Calculated properties

Calculations on a neutral V vacancy (site 2 of 3) in TiV3C2P2 (space group P3m1) (32-atom cell) with PBEsol+DMFT yield a largest lasting moment of a d shell in the paramagnet of 0.186 μB and a largest instantaneous moment of a d shell of 1.771 μB. With PBEsol+DMFT, we obtain for Co1 Mn1 Sb1 (space group Fm-3m) a largest lasting moment of a d shell in the paramagnet of 3.758 μB and a largest instantaneous moment of a d shell of 3.864 μB. With PBEsol+DMFT, we obtain for Br1 C2 N2 Ni1 Rb1 (space group I4/mmm) a largest lasting moment of a d shell in the paramagnet of 1.778 μB and a largest instantaneous moment of a d shell of 1.856 μB. With PBEsol+DMFT, we obtain for Cr1 Hf6 Sn2 (space group P-62m) a largest lasting moment of a d shell in the paramagnet of 0.262 μB, a largest instantaneous moment of a d shell of 1.991 μB and a mass enhancement of the quasiparticles of 1.048. With PBEsol+DMFT, we obtain for Ca2 Mn1 Se4 Sn1 (space group P2/m) a largest lasting moment of a d shell in the paramagnet of 4.876 μB and a largest instantaneous moment of a d shell of 4.888 μB. With PBEsol+DMFT, we obtain for Ge2 Ni1 Sr1(001) surface (space group Cmcm) (thickness t = 4.2 Å) a largest lasting moment of a d shell in the paramagnet of 0.092 μB, a largest instantaneous moment of a d shell of 0.986 μB and a mass enhancement of the quasiparticles of 1.144. Calculations on L12 Fe3Ga with PBEsol+DMFT yield a largest lasting moment of a d shell in the paramagnet of 1.650 μB and a largest instantaneous moment of a d shell of 2.255 μB. Calculations on C2 N6 Nb3 Ti5 (space group Pm) with PBEsol+DMFT yield a largest lasting moment of a d shell in the paramagnet of 0.079 μB and a largest instantaneous moment of a d shell of 1.642 μB. Calculations on Co5 Cu2 Ta1 (space group I4/mmm) with PBEsol+DMFT yield a largest lasting moment of a d shell in the paramagnet of 0.822 μB, a largest instantaneous moment of a d shell of 1.593 μB and a mass enhancement of the quasiparticles of 2.291. With PBEsol+DMFT, we obtain for Co2 Fe1 N1 Pd1 (space group P2/m) a largest lasting moment of a d shell in the paramagnet of 2.345 μB and a largest instantaneous moment of a d shell of 2.654 μB. Calculations on a neutral Ga vacancy (site 2 of 2) in MnRh4NiGa2 (space group P4/mmm) (32-atom cell) with PBEsol+DMFT yield a largest lasting moment of a d shell in the paramagnet of 3.761 μB and a largest instantaneous moment of a d shell of 3.903 μB. Calculations on beta-Nb2C with PBEsol+DMFT yield a largest lasting moment of a d shell in the paramagnet of 0.051 μB and a largest instantaneous moment of a d shell of 1.690 μB. Calculations on Hf2 N3 Ti1(100) surface (space group P21/m) (thickness t = 5.4 Å) with PBEsol+DMFT yield a largest lasting moment of a d shell in the paramagnet of 0.082 μB, a largest instantaneous moment of a d shell of 1.370 μB and a mass enhancement of the quasiparticles of 1.049. Calculations on a substitutional lead impurity at the nickel site (Pb(Ni)) in Ni1 O6 Ta2 (space group P42/mnm) (1 of 4 replaced) with PBEsol+DMFT yield a largest lasting moment of a d shell in the paramagnet of 1.881 μB and a largest instantaneous moment of a d shell of 1.918 μB. With PBEsol+DMFT, we obtain for Al1 Co2 Ta2(100) surface (space group P4/mbm) (thickness t = 6.8 Å) a largest lasting moment of a d shell in the paramagnet of 0.212 μB, a largest instantaneous moment of a d shell of 1.465 μB and a mass enhancement of the quasiparticles of 1.192. With PBEsol+DMFT, we obtain for Ca1 Nb1 Sn1 (space group I4/mmm) a largest lasting moment of a d shell in the paramagnet of 0.136 μB, a largest instantaneous moment of a d shell of 1.773 μB and a mass enhancement of the quasiparticles of 1.108. With PBEsol+DMFT, we obtain for Al1 Cu3 Ti2(010) surface (space group Cmmm) (thickness t = 12.7 Å) a largest lasting moment of a d shell in the paramagnet of 0.475 μB, a largest instantaneous moment of a d shell of 1.762 μB and a mass enhancement of the quasiparticles of 1.375. With PBEsol+DMFT, we obtain for P substituting for B in AlB2-type TiB2 (space group P6/mmm) (1 in 16) a largest lasting moment of a d shell in the paramagnet of 0.095 μB and a largest instantaneous moment of a d shell of 1.564 μB. Calculations on Fe1 Ir2(100) surface (space group C2/m) (thickness t = 14.0 Å) with PBEsol+DMFT (remark: not the ground state) yield a largest lasting moment of a d shell in the paramagnet of 1.513 μB, a largest instantaneous moment of a d shell of 2.275 μB and a mass enhancement of the quasiparticles of 2.142. With PBEsol+DMFT, we obtain for a substitutional nitrogen impurity at the oxygen site (N(O)) in Ba1 Hf1 Nb1 O6 Sr1 (space group F-43m) (1 of 24 replaced) a largest lasting moment of a d shell in the paramagnet of 0.436 μB and a largest instantaneous moment of a d shell of 1.476 μB. Calculations on Mn1 Sb2 (space group Pa-3) with PBEsol+DMFT yield a largest lasting moment of a d shell in the paramagnet of 3.156 μB and a largest instantaneous moment of a d shell of 3.354 μB. Calculations on a substitutional tin impurity at the niobium site (Sn(Nb)) (site 5 of 5) in Co7 Nb5 Ta1 (space group R3m) (with 20% tin) with PBEsol+DMFT yield a largest lasting moment of a d shell in the paramagnet of 0.467 μB and a largest instantaneous moment of a d shell of 1.764 μB. With PBEsol+DMFT, we obtain for ordered Zr0.75Ti0.25Se3 (space group Cm) a largest lasting moment of a d shell in the paramagnet of 0.017 μB and a largest instantaneous moment of a d shell of 1.502 μB. Calculations on I1 Mo3 Se3 (space group R-3) with PBEsol+DMFT yield a largest lasting moment of a d shell in the paramagnet of 0.156 μB and a largest instantaneous moment of a d shell of 1.724 μB. With PBEsol+DMFT, we obtain for a neutral Pt-on-Ti antisite (6-fold site) in Ti6PtGe2 (space group P-62m) (27-atom cell) a largest lasting moment of a d shell in the paramagnet of 0.226 μB and a largest instantaneous moment of a d shell of 1.665 μB. Calculations on a neutral calcium monovacancy (V(Ca)) in Ca1 Mo2 O4 (space group Cmcm) (42-atom supercell) with PBEsol+DMFT yield a largest lasting moment of a d shell in the paramagnet of 0.844 μB and a largest instantaneous moment of a d shell of 1.862 μB. With PBEsol+DMFT, we obtain for Ba1 La1 Ni1 O6 Ru1 (space group I-4) a largest lasting moment of a d shell in the paramagnet of 2.447 μB and a largest instantaneous moment of a d shell of 2.744 μB. With PBEsol+DMFT, we obtain for Co1 S4 Ti2(010) surface (space group C2/m) (thickness t = 8.3 Å) a largest lasting moment of a d shell in the paramagnet of 1.065 μB, a largest instantaneous moment of a d shell of 1.633 μB and a mass enhancement of the quasiparticles of 2.147. With PBEsol+DMFT, we obtain for ordered Mn2CoSi0.5Ge0.5 (space group P-4m2) a largest lasting moment of a d shell in the paramagnet of 2.984 μB and a largest instantaneous moment of a d shell of 3.263 μB. Calculations on the (0001) surface of Ti6Sn2O (space group P-3m1) (9.4 Å film) with PBEsol+DMFT yield a largest lasting moment of a d shell in the paramagnet of 0.500 μB, a largest instantaneous moment of a d shell of 1.727 μB and a mass enhancement of the quasiparticles of 1.456. With PBEsol+DMFT, we obtain for CsVS2O8 (space group P-3) a largest lasting moment of a d shell in the paramagnet of 1.962 μB and a largest instantaneous moment of a d shell of 2.147 μB. Calculations on Cl substituting for O in Ba2DyNbO6 (space group Fm-3m) (8.33% Cl) with PBEsol+DMFT yield a largest lasting moment of a d shell in the paramagnet of 0.803 μB and a largest instantaneous moment of a d shell of 1.501 μB.